Calculated properties

formula & space group & system & theory & remark & result \\
\hline
rhombohedral BiFeO3 & R3c, rhombohedral & (10-10) plane strained biaxially by +2%, remaining dimensions unchanged & PET-OMat-S (machine-learned potential) & - & energy relative to the unstrained cell 6.739 meV/atom; mean in-plane stress, positive in tension 3.894 GPa \\
LiCuGa2Se2S2 & C2, monoclinic & (010) plane strained biaxially by -1.2% & PET-OMat-S+D3(BJ) (machine-learned potential) & - & energy relative to the unstrained cell 1.370 meV/atom; mean in-plane stress, positive in tension -0.881 GPa \\
In4Sb3Bi & P-43m, cubic & (001) plane strained biaxially by +1.5% & r2SCAN meta-GGA & - & energy relative to the unstrained cell 2.511 meV/atom; mean in-plane stress, positive in tension 0.783 GPa \\
wurtzite BeO & - & +3.6% uniaxial strain parallel to [1-100] & DFT (PBEsol) & - & energy relative to the unstrained cell 10.09 meV/atom; uniaxial stress, positive in tension 13.47 GPa \\
AgSn2 & Fm-3m, cubic & (111) plane strained biaxially by +1.6% & vdW-DF & doubtful & energy relative to the unstrained cell -0.637 meV/atom \\
MgInAlTe4 & I-4, tetragonal & -1% uniaxial strain parallel to [100] & DFT (PBEsol) & - & energy relative to the unstrained cell 0.241 meV/atom; uniaxial stress, positive in tension -0.232 GPa \\
YPb2SbO6 & C2/m, monoclinic & +3% shear deformation between [001] and [010] & DFT-LDA & - & energy relative to the unstrained cell 2.395 meV/atom; shear stress 1.833 GPa \\
V2MoCr & F-43m, cubic & (001) plane strained biaxially by +3% & PET-OMat-S (machine-learned potential) & - & energy relative to the unstrained cell 24.76 meV/atom; mean in-plane stress, positive in tension 9.678 GPa \\
ZnMoO4 & P2/c, monoclinic & -1.5% uniaxial strain parallel to [001] & DFT (PBEsol) & - & energy relative to the unstrained cell 1.463 meV/atom; uniaxial stress, positive in tension -2.874 GPa \\
rutile SnO2 & P4_2/mnm, tetragonal & (100) plane strained biaxially by +2% & r2SCAN meta-GGA & - & energy relative to the unstrained cell 8.210 meV/atom; mean in-plane stress, positive in tension 5.550 GPa \\
CuNbO3 & C2/m, monoclinic & (001) plane strained biaxially by +2% & MACE-MPA-0+D3(BJ) (machine-learned potential) & - & energy relative to the unstrained cell 3.665 meV/atom; mean in-plane stress, positive in tension 2.138 GPa \\
Ca2InSbO6 & C2/m, monoclinic & (100) plane strained biaxially by -0.8% & optPBE-vdW & - & energy relative to the unstrained cell 1.575 meV/atom; mean in-plane stress, positive in tension -2.216 GPa \\
CsInBr2 & R-3m, rhombohedral & (0001) plane strained biaxially by +2.25% & CHGNet 0.3.0 (machine-learned potential) & - & energy relative to the unstrained cell 0.923 meV/atom; mean in-plane stress, positive in tension 0.158 GPa \\
Al4NPAs2 & P-42m, tetragonal & (001) plane strained biaxially by -1% & r2SCAN meta-GGA & - & energy relative to the unstrained cell 1.850 meV/atom; mean in-plane stress, positive in tension -1.630 GPa \\
Rh2O3(II)-type Ga2O3 & - & (100) plane strained biaxially by +2%, remaining dimensions unchanged & r2SCAN meta-GGA & - & energy relative to the unstrained cell 11.66 meV/atom; mean in-plane stress, positive in tension 9.403 GPa \\
CsScS2 & P6_3/mmc, hexagonal & -3% uniaxial strain parallel to [1-100] & r2SCAN meta-GGA & - & energy relative to the unstrained cell 5.813 meV/atom; uniaxial stress, positive in tension -2.400 GPa \\
Sr2CaSnTe2Se2 & P2/m, monoclinic & +2.4% shear deformation between [001] and [010] & MACE-MPA-0 (machine-learned potential) & - & energy relative to the unstrained cell 1.365 meV/atom; shear stress 0.558 GPa \\
TeP2O6F2 & P-3, trigonal & (0001) plane strained biaxially by +1% & rVV10 & - & energy relative to the unstrained cell 0.419 meV/atom; mean in-plane stress, positive in tension 0.457 GPa \\
chalcopyrite MgSiP2 & - & +2.25% shear deformation between [100] and [001] & DFT (PBEsol) & - & energy relative to the unstrained cell 1.624 meV/atom; shear stress 1.117 GPa \\
wurtzite MgTe & - & (0001) plane strained biaxially by +3% & r2SCAN meta-GGA & - & energy relative to the unstrained cell 12.19 meV/atom; mean in-plane stress, positive in tension 1.875 GPa \\
SrHfO3 & Cmcm, orthorhombic & (001) plane strained biaxially by +2%, remaining dimensions unchanged & r2SCAN meta-GGA & - & energy relative to the unstrained cell 12.94 meV/atom; mean in-plane stress, positive in tension 7.282 GPa \\
CaAuF5 & P-1 & +1% biaxial strain in the (001) plane & r2SCAN meta-GGA & - & energy relative to the unstrained cell 0.619 meV/atom; mean in-plane stress, positive in tension 0.578 GPa \\
Th2N2Se & P-3m1, trigonal & -1% uniaxial strain parallel to [1-100] & r2SCAN meta-GGA & - & energy relative to the unstrained cell 0.940 meV/atom; uniaxial stress, positive in tension -1.476 GPa \\
zincblende ZnS & - & -2% uniaxial strain parallel to [001] & PBEsol+U+D3(BJ)-ATM & - & energy relative to the unstrained cell 1.307 meV/atom; uniaxial stress, positive in tension -1.072 GPa \\